DFT results

When monoclinic CrMoO6 in C2, no. 5 is calculated with HSE06, the calculated bandgap is 3.32 eV.
When KPbBiF6 in P-6 is calculated with r2SCAN, the calculated bandgap is 4.95 eV.
When monoclinic NaLuO2 in C2/m, no. 12 is calculated with HSE06, the calculated bandgap is 5.65 eV.
When rhombohedral cesium hexafluoroantimonate in R-3, no. 148 is calculated with HSE06, the calculated bandgap is 7.83 eV.